First-principles data

Within DFT-r2SCAN, SnSi3 (P-4m2) is found to have a lowest optical phonon frequency at Γ (imaginary shown as negative) of 108.0 cm⁻¹, an average lattice thermal conductivity at 300 K of 60.77 W/m·K, a phonon thermal conductivity κph in the plane normal to c at 300 K of 66.98 W/m·K and an average lattice thermal conductivity of the isotopically pure crystal at 300 K of 68.04 W/m·K.